First-principles data

Q: What does MS1 give for H3 Tm1 (P63/mmc)?
A: The calculated energy gap is 0.00 eV.

Q: What does HISS give for a (010) thin film of Ag5 Sn1 (approx. thickness: 9 Å, orientation: {110} (parent cubic basis), substitution: Au for outermost Ag)?
A: The calculated energy gap is 0.00 eV.

Q: What does HISS give for the (11-20) surface of SrSnO3 (R-3c) (5.8 Å film)?
A: The calculated energy gap is 4.22 eV.
In the lab, SrSnO3 (Pnma) shows an optical gap of 3.88 eV (298 K, direct allowed, undoped sample, UV-visible absorption).

Task: estimate the LDA result for Pb6Te3SeS2 (Pmmm).
Answer: calculated energy gap 0.00 eV

Task: estimate the HSE12s result for Co2 Pt3 (I4/mmm).
Answer: calculated energy gap 0.00 eV

Task: estimate the HSE06 result for the (110) surface of MgPtIn (F-43m) (6.7 Å film).
Answer: calculated energy gap 0.00 eV

Q: What does HSE06 give for the (110) surface of Ge4 Ir1 Pt1 (I41/amd) (8.4 Å thick film)?
A: The calculated energy gap is 0.00 eV.

Task: estimate the HSE06 result for a (100) thin film of As2 Ba1 Ir1 Ru1 (ca. 8 Å thick, outermost ruthenium exchanged for cobalt).
Answer: calculated energy gap 0.00 eV